Simulation summary

compound & space group & system & theory & remark & result \\
\hline
Ta-Ti-V-Cu compound TaTiVCu & Ama2 & - & SevenNet-0 (machine-learned potential) & - & energy of formation 0.05 eV per atom \\
Hf-Zr-Zn-In compound HfZrZnIn & I4/mmm & under 5 GPa & r²SCAN & - & calculated band gap 0.00 eV \\
RbNaTeCl$_{6}$ & P312 & - & r²SCAN & - & lattice constant a 7.003 Å; lattice constant c 7.100 Å; density 2.471 g/cm³; mean distance to the nearest neighbour 2.669 Å; shortest distance from Na to its first shell of neighbours 2.789 Å; longest distance from Na to its first shell of neighbours 2.789 Å \\
LaRu$_{2}$GeP & I4mm & -1% isotropic strain within the (001) plane & GGA-PBEsol & - & density of states within about 0.2 eV of the Fermi level 0.469 states/eV per atom; energy relative to the unstrained cell 3.436 meV/atom; mean in-plane stress, positive in tension -3.064 GPa \\
Ca$_{4}$OS$_{3}$ & Pmn2$_{1}$ & applied [100]–[010] shear of +2.4% & PBE0 & - & calculated band gap 4.58 eV \\
Zn2SSe & P3m1 & +1% biaxial strain in the (0001) plane, other dimensions held & HSE & - & calculated smallest direct gap 2.629 eV \\
Pt3O8 & R-3 & - & r²SCAN & - & lowest optical phonon at the zone centre (negative if imaginary) 158.9 cm⁻¹ \\
NiZrO$_{3}$ (nickel zirconium oxide) & R$\bar{3}$ & under biaxial strain of +1.5% in the (10$\bar{1}$0) plane, other dimensions fixed & GGA-PBEsol & - & net moment 0.40 μB per atom \\
CeSnO$_{4}$ (cerium tin oxide) & P4/mmm & -1.5% isotropic strain within the (001) plane & rVV10+U+SOC & - & calculated smallest direct gap 0.805 eV \\
Ti3MoAl2 & P-3m1 & - & EAM (force field) & - & volume 17.7 Å³ per atom \\
Sc$_{4}$TiO$_{8}$ (scandium titanium oxide) & C2/m & - & rigid-ion Morse (force field) & doubtful: it relaxed to a cell whose proportions differ from the given one's by over 8%; without LO-TO splitting & top optical phonon 852 cm⁻¹ \\
HfAuCd2 & F-43m & - & GGA-PBEsol & - & density of states within about 0.2 eV of the Fermi level 0.380 states/eV per atom; mean Fermi velocity 6.433 10⁵ m/s \\
Mg-Zn-Cd-Hg compound Mg$_{4}$ZnCd$_{3}$Hg$_{4}$ & P$\bar{4}$3m & - & MS-PBEl & - & density of states within about 0.4 eV of the Fermi level 0.374 states/eV per atom \\
rock-salt ZrC & Fm-3m & -1% uniaxial strain along [111] & r²SCAN & - & lowest optical phonon at the zone centre (negative if imaginary) 402.5 cm⁻¹ \\
VCr$_{3}$Se$_{5}$S & P1 & - & PBEsol+DMFT & - & largest lasting moment of a d shell in the paramagnet 3.176 μB; largest instantaneous moment of a d shell 3.397 μB \\
Zr-Co compound ZrCo$_{5}$ & F$\bar{4}$3m & - & MACE-MPA-0 (machine-learned potential) & - & bulk modulus 184 GPa \\